Calculated properties

| Compound | Symmetry | Case | Method | Remark | Density of electronic states g(E) within roughly 0.4 eV on either side of the Fermi level [states/eV per atom] |
|---|---|---|---|---|---|
| Hf2SSe2Te | P3m1 | I_{Te} center, on 1 of 4 sublattice sites | r²SCAN+D3(BJ) | doubtful | 0.194 |